{"compound": "clean (010) surface of β-Ga2O3", "system": "C atom (in C4H10AlO; bonded to 3 H and C; 2.6 Å above the adsorbate-free surface's top heavy atom) of reacted AlMe2(OiPr) (split into C4H10AlO (on Ga and O) and CH3 (on Ga)), surface coverage 0.73 nm⁻²", "method": "r2SCAN+rVV10", "remark": "the surface is metastable, as it has a lower form; other products may be lower", "shortest bond length C-H [Å]": 1.09, "longest bond length C-H [Å]": 1.10, "bond length C-C [Å]": 1.51}
{"compound": "clean monoclinic ZrO2(-111) slab", "system": "C atom (in C2H6N; bonded to 3 H and N; C-N 1.43 Å) of the adsorbed product of the step Hf(NMe2)3* → Hf(NMe2)2* + NMe2* (earlier: Hf(NMe2)4 dissociates at its bond to NMe2), surface coverage 0.75 nm⁻²", "method": "r2SCAN+rVV10", "remark": "the product may have lower forms", "shortest bond length C-H [Å]": 1.10, "longest bond length C-H [Å]": 1.12, "height above the adsorbate-free surface's top heavy atom [Å]": 1.8}